First-principles data

Crystal & Symmetry & System & Theory & ΔE$_f$ [eV atom⁻¹] \\
\hline
orthorhombic YSc$_3$BN$_5$ & Imm2 & - & BEEF-vdW & -1.08 \\
monoclinic Li$_2$MnZrSe$_4$ & P2/m & spins ferromagnetic & r²SCAN & -1.38 \\